Simulation summary

6-coordinate surface site on α-AlF₃(01-12), reaction Al* + 3 F* + Hhfac(g) → Al vacancy + AlF2(hfac)(g) + HF(g) at a top Al atom (originally bonded to 6 F), 1.92 nm² slab cell by rev-vdW-DF2//r2SCAN+rVV10 (remark: r2SCAN+rVV10 missed its lab check on which materials etch) => overall reaction energy per removed atom 4.01 eV